- gas-phase MnH(CO)4 fragmenting into Mn(CO)4 and atomic hydrogen: B2GP-PLYP-D3(BJ)//ωB97X-D3(BJ) (remark: not checked against measurements; a ground state's spin is unsure; spin-contaminated) energy required to break the bond at T = 0 K 3.02 eV
- the gas-phase dissociative ionization e⁻ + MoCp(CO)3 → MoCp(CO)2 + CO⁺ + 2 e⁻: ωB97M-V//ωB97X-D3(BJ) (remark: not checked against measurements) thermochemical threshold E$_{th}$(0 K) 16.15 eV
- the aqueous conversion of [NbO(NO3)(OH)2(H2O)2] (distorted octahedral, singlet, ligand bound by 1 O) to [NbO(NO3)(OH)2(H2O)2] (pentagonal bipyramidal, singlet, ligand bound by 2 O), ligand, in any protonation state: nitrate: PBE0-D3(BJ)/SMD//B3LYP-D4 with no outer waters (remark: not checked against measurements) standard Gibbs energy difference (products − reactants) at 25 °C 18.9 kJ/mol
- amorphous InGaZnO4 (cooled at 3 K/ps), H atom (of a hydroxyl; nearest O at 1.001 and 1.63 Å; its O has Ga at 1.84 Å (which has 4 O), Zn at 2.00 Å (5 O)) at interstitial H (charge -1; as a hydroxyl; nearest metals Ga at 2.2 Å, In at 2.5 Å, Zn at 2.6 Å, Ga at 2.7 Å and Ga at 2.8 Å): LAK on r2SCAN geometries (remark: such values missed their lab check, which had only other elements; a learned potential made the glass; it may ionize in a larger cell; metals trap two of the electrons, and in HSE06 such forms are almost never as stable as charge +1; includes a lasting rearrangement of the glass) ²H quadrupole coupling constant C_Q 0.183 MHz, asymmetry η$_Q$ of the quadrupole coupling tensor 0.16
- reaction Ti(cyclo[CCHCHCHCHCH])(C6H6)* → Ti(C6H6)* + cyclo[CCHCHCHCHCH]* on Al-terminated γ-TiAl(110): rev-vdW-DF2 (remark: this method missed its lab check; the program warned about an electronic state) barrier height from the adsorbed reactant to the transition state 0.16 eV
- a-In-Ga-O (cation ratio In:Ga = 1:2), O atom (neighbours Ga at 1.81 Å (which has 4 O), In at 1.98 Å (4 O); 2.3 Å from the defect) at an O vacancy (charge +1; the missing O was bonded to 2 In and 1 Ga; nearest metals Ga at 1.9 Å, In at 2.1 Å, In at 2.7 Å, Ga at 3.5 Å and Ga at 3.5 Å): DFT (r2SCAN) (remark: not checked against measurements; a learned potential made the glass; this form is never the stable one in HSE06) Fermi contact coupling A$_{iso}$ of ¹⁷O -26.4 MHz, ¹⁷O hyperfine tensor eigenvalue closest to zero -18.8 MHz, intermediate-magnitude principal value of the ¹⁷O hyperfine tensor -19.1 MHz, principal value of A(¹⁷O) with the largest magnitude -41.3 MHz
- W atom at an interstitial site inside a suspended 2H-WS$_2$ monolayer: rev-vdW-DF2 (remark: a further charge may be stable) most stable charge state for E$_F$ at midgap 0.00 e
- BPSG oxide with atomic ratios B/Si = 3/14 and P/Si = 2/14 (simulation cell Si$_{28}$B$_6$P$_4$O$_{75}$), reaction P-O + HF → P-F + H-O of one molecule with one P-O bond, attack on P in one PO4 unit, breaking a representative 1.56 Å bond to the O that bridges 1 P and 1 Si at 151°: rev-vdW-DF2 on r2SCAN+rVV10 geometries (remark: not checked against measurements; the glass is a bond-switching model) relative energy ΔE of the reactant complex (free gas + empty glass = 0) -0.47 eV